Computed values

formula  symmetry  system  method  remark  result
α-cristobalite SiO2(101) with 4.9 single silanols per nm²  -  band of the bend of OH bonded to Si (mixed with the bend of CH bonded to two C and Hf; one mode per cell) at the reacting site after the step O-Hf(C5H5)2Cl* + H2O → O-Hf(C5H5)2(OH)* + HCl (earlier: HfCp2Cl2 binds at O-H and loses Cl as HCl), 1.6 nm² cell  PBEsol  such values missed their lab check in r2SCAN+rVV10; another conformer than in r2SCAN+rVV10; the product may have lower forms  ν̃_harm 1146 cm^-1
w-aluminum nitride  -  complex formed by aluminum-site magnesium and aluminum-site beryllium, charge 0, spin 1, about C1 symmetry, nucleus: Mg with 4 N at 1.99 to 2.21 Å, part of the defect, 3.8 Å from the atom with the most spin  r2SCAN on HSE06 geometries  the isotropic part lacks core polarization  isotropic hyperfine constant a(²⁵Mg) 2.41 MHz; ²⁵Mg axial hyperfine parameter b (A∥ = a + 2b) -1.08 MHz
ordered Hf0.5Zr0.5O2  Pc, No. 7  complex formed by interstitial hydrogen and hafnium-site tungsten, polar orthorhombic phase, Hf and Zr in alternate (001) planes, charge -2, spin 1/2, about C1 symmetry, nucleus: Zr with 7 O at 2.05 to 2.22 Å, 3.44 Å from the atom with the most spin  HSE06  hardly checked against measurements for such a metal; the isotropic part lacks core polarization  ⁹¹Zr dipolar hyperfine term T (A∥ = a_iso + 2T) -0.56 MHz
zinc blende indium phosphide  F-43m, No. 216  indium-site chromium, neutral, 3 unpaired electrons  r2SCAN  rough, as its electronic state depends on the k-points  on-site force constant of Cr along the softest direction 9.3 eV/Å²; intermediate principal on-site spring constant k_mid of chromium 9.3 eV/Å²; maximum principal value of the onsite force-constant tensor Φii of the chromium atom 10.1 eV/Å²
amorphous indium zinc oxide with an atomic In:Zn ratio of 1:1  -  O atom (bonded to 2 In and 2 Zn; 3.37 Å from the defect) at an O vacancy (charge +2; the missing O was bonded to 1 In and 2 Zn; nearest metals Zn at 2.0 Å, In at 2.1 Å, Zn at 2.4 Å, Zn at 3.4 Å and Zn at 3.4 Å)  r2SCAN  such values missed their lab check; a learned potential made the glass; includes a lasting rearrangement of the glass  ¹⁷O quadrupole coupling C_Q (eQV_zz/h) -2.27 MHz; electric field gradient asymmetry parameter 0.49
(V_N + H) near the interface of GaN(0001) with overlying Al2O3  -  6.2 Å into the GaN from interface 2, the N face, (000-1), of GaN against Al2O3  HSE06  one site in one model; a metastable level; this method missed its lab check  defect transition level (+1/0) above EV of GaN 1.97 eV
reaction HfCpCl2* → HfCl2* + (Cp)* on Hf/N-terminated HfN(100)  -  -  r2SCAN+rVV10//rev-vdW-DF2  the same calculation in rev-vdW-DF2 missed its lab check; a much lower path may exist; DFT didn't follow the whole path  Ea from the adsorbed reactant 1.34 eV
(CH3)2NNH2 adsorbed on the Mo(110) surface with 2.3 preadsorbed Cp ligands per nm²  -  1.75 nm² cell  r2SCAN+rVV10//rev-vdW-DF2  the same calculation in rev-vdW-DF2 missed its lab check on clean surfaces  ΔE_ads (negative for stable adsorption) -1.25 eV
molybdenum-doped rutile GeO2 (P42/mnm), 6.25% Ge-site substitution, 2.2×10²¹ cm⁻³  -  periodic array of neutral dopants, at the undoped r2SCAN lattice, no spin-orbit coupling  HSE06 on r2SCAN geometries  not checked against measurements  ⟨E⟩ − E_VBM of the lowest minority-spin Mo d conduction-band level 4.92 eV; bottom of the lowest Mo d level in the minority-spin channel of the conduction band, relative to the valence band maximum 4.80 eV; top of the lowest molybdenum d level, minority spin, in the conduction band, above the valence band edge 5.07 eV; filling of the lowest minority-spin molybdenum d level in the conduction band 0.0 %; Mo character of the lowest minority spin Mo d-derived conduction-band level 75 %
ZB gallium arsenide  -  complex formed by a vacancy on the arsenic sublattice and gallium-site tin, net spin 0 μB at charge 0 and 1 μB at charge -1  HSE06 + one-dimensional multiphonon theory  the same atoms are lower as another defect; such values missed their lab check badly, and real capture can be far faster  direct NMP electron capture cross section, 300 K, charge state 0 7.6e-16 cm²; direct NMP electron capture cross section, 150 K, charge state 0 7.7e-16 cm²; direct NMP electron capture cross section, 450 K, charge state 0 6.5e-16 cm²; direct multiphonon electron capture coefficient at 300 K for the defect in charge state 0 3.6e-08 cm³/s; activation energy of the electron capture cross-section near 300 K, charge state 0 -0.01 eV
amorphous indium gallium oxide with an atomic In:Ga ratio of 1:5  -  Ga atom (bonded to 4 O at 1.84 to 1.90 Å), defect-free, quenched sample 6  r2SCAN  such values missed their lab check; a learned potential made the glass  nuclear quadrupole coupling constant C_Q of ⁷¹Ga 17.0 MHz; electric field gradient asymmetry parameter 0.86
Sr-doped m-Hf0.5Zr0.5O2 (P21/c), 3.12 cat% Sr, with 1.56% compensating O vacancies  -  clamped to the polar phase's (111) plane at +3% biaxial strain, in its own lowest orientation, one quasi-random Zr16Hf15SrO63 cell  r2SCAN+rVV10  not checked against measurements  calculated energy gap (counting any defect levels) 4.09 eV